RPBE on rescaled r²SCAN geometries gives He at a vacancy trap on the Ta sublattice of TaN (P-6m2) (remark: not checked against measurements) a log10 of the vacancies per host atom needed to trap half of the He (100 °C) of -54.2, a log10 of the vacancies per host atom needed to trap half of the He (400 °C) of -30.4 and a log10 of the vacancies per host atom needed to trap half of the He (800 °C) of -19.4.